DFT results

Formula; Symmetry; Functional; Remark; Formation energy from the elements [eV atom⁻¹]
ordered NbS0.25Se1.75; P3m1; rev-vdW-DF2; doubtful: it includes the strain energy of another functional's geometry; -0.89
PbSnSSe; R3m; GGA-PBEsol; -; -0.29
InGaAlP3; Cm; GGA-PBEsol; -; -0.39
Fe4Co3Pt; P4/mmm; PET-OMat-S (machine-learned potential); -; -0.06
ordered Hf0.5Ti0.5WSi2; Pmm2; r²SCAN; -; -0.20
Ru2FePb; Fm-3m; SevenNet-l3i5 (machine-learned potential); -; 0.37
ordered Ta0.5Nb0.5N; P3m1; GGA-PBE; -; -0.78
BaPtSb; P-6m2; RPBE; doubtful: it includes the strain energy of another functional's geometry; -0.90
Nb5As6; P63/mcm; r²SCAN; -; -0.49
AlBNP; P-6m2; PET-MAD-S 1.6+D3(BJ) (machine-learned potential); -; -0.58
Hf3SnO8; P-4m2; revPBE; doubtful: it includes the strain energy of another functional's geometry; -2.76
GeSb2Se4; I-4m2; PET-OMAD-S (machine-learned potential); -; -0.17